compound & case & theory & remark & result \\
\hline
H/Si₀.₅Ge₀.₅(100)-(2×1) at a coverage of one H on each dimer atom & etch step (*Si)2(*SiH)GeH → the surface without it + GeH2(g) (GeH2 leaving, with its neighbour's H), at the Ge that starts bonded to H at 1.54, Si at 2.40, Si at 2.41 and Si at 2.44 Å, whose 2.41 Å bond breaks, whose 2.40 Å bond breaks, whose 2.44 Å bond breaks, 1.22 nm² cell & r2SCAN+rVV10 & one random arrangement of the alloy; the saddle covers only part of the step & ΔZPE for the barrier (transition state minus initial state) -0.07 eV \\
α-AlF3(01-12) at its fivefold site & ligand transfer F* + Si(CH3)3(NMe2) → NMe2* + SiF(CH3)3, which hands NMe2 to a top Al atom (originally bonded to 5 F), 1.92 nm² cell & r2SCAN+rVV10 & - & ΔZPE of activation from the adsorbed state -0.02 eV; ZPE correction to the transition-state energy (vs. separated reactants) -0.03 eV; change in zero-point energy on adsorption, before reaction -0.01 eV \\
Si(100)(2×1) with two H atoms per dimer (one on each Si) & etch step (*Si)2(*SiH)Si• + CHF3(g) → (*Si)2(*SiH)SiF + CHF2(g) (the dangling bond taking F from CHF3), simulation cell of 1.18 nm² & r2SCAN+rVV10 & - & ZPE correction to Ea (adsorbed state → TS) -0.08 eV; zero-point energy correction to the TS energy with respect to the isolated reactants -0.07 eV; vibrational zero-point correction to ΔE_ads of the unreacted molecule 0.02 eV; ZPE contribution to the overall reaction energy (reactants and products both separated) -0.09 eV \\
otherwise clean GaAs(110) & reaction CH3* → CH2* + H* (decomposition of an adsorbed fragment; the group's H moves to a surface Ga atom that is two bonds from its site, and its C atom bonds to a surface As atom that is bonded to its site) at two bonded surface atoms (Ga-CH3 and As-H), 1.35 nm² cell & r2SCAN+rVV10 & - & ZPE correction to the barrier -0.19 eV; ΔE_ZPE of the reaction -0.07 eV \\
otherwise clean Ge(001)-2×1 & reaction C3H7* → H* + C3H6(g) (β-hydride elimination; the group's β H atom goes to a surface Ge atom that is two bonds from its site) at the two atoms of one dimer (Ge-C3H7 and Ge-H), 2.56 nm² cell & r2SCAN+rVV10 & - & ZPE correction to the barrier -0.18 eV; change in the reaction energy on including ZPE, with the products fully separated -0.19 eV \\
low-quartz SiO₂(0001) with 9.7 geminal silanols per nm² & reaction O-H* + Si2Cl6 → O-Si(SiCl3)Cl2* + HCl (first ligand exchange; SiCl3 = trichlorosilyl), A = 1.44 nm² per surface cell & r2SCAN+rVV10 & the saddle covers only part of the step & zero-point vibrational energy (ZPVE) correction to the barrier height, measured from the adsorbed state -0.04 eV; ZPE correction to the transition state energy, referenced to the separated reactants -0.03 eV \\
bare InP(110) & etch step *InCl2 + Cl2(g) → *InCl2-Cl + Cl (on 1 P), where Cl is shared with In (Cl2 splitting its Cl-Cl bond; once the site has reacted with 2 Cl2), 1.47 nm² cell & r2SCAN+rVV10 & the reference surface relaxed to a lower form; the saddle covers only a later part of the step & zero-point energy correction to the activation barrier, measured from the initial state of the path -0.01 eV; ZPE correction to the transition-state energy (vs. separated reactants) 0.02 eV \\
β-Si3N4(0001) with 6.0 NH2 and 6.0 NH per nm² & etch step (*N)ZrF3 + HF(g) + H2O(g) → *NH + H2O(g) + ZrF4(g) (HF breaking the last Zr-N back bond, with H2O as the proton's relay; once the site has reacted with 2 HF; Zr in place of the reacting Si atom; the site also has a dative bond to *NH2), 1.50 nm² cell & r2SCAN+rVV10 & - & ZPE correction to Ea (adsorbed state → TS) 0.01 eV; zero-point energy correction to the TS energy with respect to the isolated reactants 0.15 eV; zero-point vibrational energy (ZPVE) correction to the coadsorption energy of the two unreacted molecules 0.14 eV; ZPE contribution to the overall reaction energy (reactants and products both separated) 0.05 eV \\
hydroxylated monoclinic-phase HfO₂(001) at 7.6 bridging OH per nm² & reaction O-H* + SiH3(NiPr2) → O-SiH3* + HNiPr2 (first ligand exchange), in-plane supercell area of 1.06 nm² & r2SCAN+rVV10 & other bonds change too & zero-point correction to the activation barrier (from an intermediate) -0.04 eV; ZPE correction to the TS energy (relative to separated reactants) -0.04 eV; zero-point contribution to the reaction energy, with reactants and products each at infinite separation 0.06 eV \\
hydroxylated alpha-Al₂O₃ (0001) surface with 15.3 bridging OH groups per square nanometre & reaction O-H* + VCl4 → O-VCl3* + HCl (first ligand exchange), A = 1.37 nm² per surface cell & r2SCAN+rVV10 & other bonds change too & zero-point vibrational energy (ZPVE) correction to the barrier height, measured from the adsorbed state -0.17 eV; ZPE correction to the transition state energy, referenced to the separated reactants -0.16 eV; zero-point vibrational contribution to ΔE_ads in the pre-reaction state 0.01 eV; ΔE_ZPE of the overall reaction, from separated reactants to separated products -0.14 eV \\
InN (0001̄) surface, 2×2, In adatoms, otherwise adsorbate-free & reaction SiH4(g) → SiH3* + H* (dissociative adsorption; SiH3 goes to the N rest atom and H to the In adatom) at an adatom and the nearest rest atom (bare In and bare N), A = 1.30 nm² per surface cell & r2SCAN+rVV10 & - & zero-point vibrational energy (ZPVE) correction to the barrier height, measured from the adsorbed state -0.01 eV; ZPE correction to the transition state energy, referenced to the separated reactants -0.02 eV; zero-point vibrational contribution to ΔE_ads in the pre-reaction state -0.01 eV; zero-point energy correction to the reaction energy from the separated reactants to the product 0.04 eV \\
β-ZrF4(100) with one added ZrF4 unit & ligand transfer F* + AlCl(CH3)2 → CH3* + AlFCl(CH3), which hands CH3 to the added Zr atom (originally bonded to 6 F), 1.54 nm² cell & r2SCAN+rVV10 & - & ΔZPE of activation from the adsorbed state 0.02 eV; ZPE correction to the transition-state energy (vs. separated reactants) 0.07 eV; change in zero-point energy on adsorption, before reaction 0.06 eV \\